PET-OMat-S (machine-learned potential) run on ZrV₃B₄ (Pmm2, No. 25) (remark: without LO-TO splitting) finished: top zone-centre optical mode = 850 1/cm
PBEsol run on In₃AlP₄ (P3m1, No. 156) (remark: without LO-TO splitting) finished: top zone-centre optical mode = 423 1/cm